We ran r2SCAN on TiFe5Si4 (R-3m) and found that its enthalpy of formation is -0.38 eV atom⁻¹. When Ni12O13 (R-3, No. 148) (double counting: following, bands: r2scan, kelvin: 600) is calculated with r2SCAN+DMFT at 600 K, paramagnetic, with an assumed rate for phonons, the ρ(T = 600 K) calculated within DMFT is 366 micro-ohm cm and the Seebeck coefficient S at T = 600 K from dynamical mean-field theory is 55 μV K⁻¹. When CuB4As3S2 (I-4m2, No. 119) is calculated with r2SCAN, the modulus of elasticity in shear is 99 GPa and the Young's modulus is 237 GPa. We ran HSEsol on Ga2GeSe (I-42d, No. 122) and found that its total magnetic moment per atom is 0.00 μB per atom. We ran HSE06 on GaSb and found that its calculated smallest direct band-gap energy E_g,dir is 0.77 eV. When GaSb (F-43m) is measured, the band gap is 0.72 eV (sphalerite). When BaSr2(AsO4)2 (R-3m, No. 166) is calculated with r2SCAN, the enthalpy of formation is -2.51 eV atom⁻¹. We ran r2SCAN on LaSmTa2O8 (P2, No. 3) and found that its volume is 13.3 Å³ per atom. We ran r2SCAN+U+rVV10 on BeMoOF4 (P4/n, No. 85) and found that its volume is 11.4 Å³ per atom. When Cr2C (Pbcn, No. 60) is calculated with r2SCAN, the modulus of elasticity in shear is 109 GPa and the Young's modulus is 260 GPa. When Sc2NiAs2 (P63mc) (no spin) is calculated with r2SCAN, the volume is 17.5 Å³ per atom. When Cu3Ta7O19 (P21/m, No. 11) is calculated with r2SCAN+U, the modulus of elasticity in shear is 49 GPa and the Young's modulus is 135 GPa. When the (11-20) alpha-SnTe surface is calculated with r2SCAN+rVV10, the surface energy is 0.43 J m⁻².